Calculated properties

At the r2SCAN level, N substituting for P (next to 4 In) in In2Ga5P3Sb4 in Cm (1 in 9) shows a lattice parameter a of 7.266 Å, a b lattice parameter of 4.191 Å, a unit-cell edge length c of 24.09 Å, an average nearest-neighbor distance at the 4-coordinate dopant site of 2.249 Å and a change in cell volume per atom of -2.217 %. According to r2SCANh, bismuth incorporated on the niobium sublattice (BiNb) (6-fold site) in NbSeO5 in P1, No. 1 (1 in 4) has a calculated largest spacing between adjacent energy levels near the Fermi level of 2.683 eV and a calculated energy gap between occupied and unoccupied states of 2.683 eV.